First-principles data

Q: What does ωB97M-V//ωB97X-D3(BJ) give for gaseous La(SH) (name: (sulfanyl)lanthanum) (remark: spin-contaminated; not a one-electron transition, so may not be a spectrum's first strong band)?
A: The La 6s AO contribution to the ionized MO (vertical ionization) is 70 %, the La 5d AO contribution to the ionized MO (vertical ionization) is 24 %, the weight of the vertical-ionisation hole orbital outside the span of the occupied free-atom shells is 5 % and the root-mean-square radius of the orbital emptied on vertical ionisation is 2.3 Å.

Q: What does ωB97M-V//ωB97X-D3(BJ) give for gaseous LaCp (name: (cyclopentadienyl)lanthanum) (remark: a ground state's spin is unsure; spin-contaminated; not a one-electron transition, so may not be a spectrum's first strong band)?
A: The La 6s AO contribution to the ionized MO (vertical ionization) is 65 %, the La 5d AO contribution to the ionized MO (vertical ionization) is 28 %, the weight of the vertical-ionisation hole orbital outside the span of the occupied free-atom shells is 6 % and the root-mean-square radius of the orbital emptied on vertical ionisation is 2.4 Å.